{"compound": "SnSH2", "space_group": "Cm, No. 8", "method": "rev-vdW-DF2", "softest optical mode frequency at q = 0 (negative if unstable) [cm-1]": 40.19}